DFT results

- moganite (silica) [C2/c, #15], (001) slab, film thickness 10.3 Å: AM05 (remark: doubtful: it includes the strain energy of another functional's geometry) E<sub>surf</sub> 2.26 J m-2; vs experiment: SiO2 (amorphous): mean surface energy 0.259 J/m² (296 K, surface enthalpy, dried precipitated silica gel, heat of solution calorimetry)
- Si<sub>2</sub>CGe(100) [Pmn2<sub>1</sub>, #31], film thickness 8.4 Å: r2SCAN meta-GGA (remark: doubtful: it includes the strain energy of another functional's geometry) E<sub>surf</sub> 0.71 J m-2